BaHfAs2O8 (space group P-3, trigonal), germanium at the arsenic position, on 1 of 6 sublattice sites
functional: HSE06 hybrid DFT
remark: doubtful: it includes the strain energy of another functional's geometry
substitution energy: 1.33 eV

LaNiGe3 (space group I4mm, tetragonal), silicon at the germanium position (5-fold site), on 1 of 15 sublattice sites
functional: r²SCAN+SOC
remark: doubtful: it includes the strain energy of another functional's geometry
substitution energy: -0.01 eV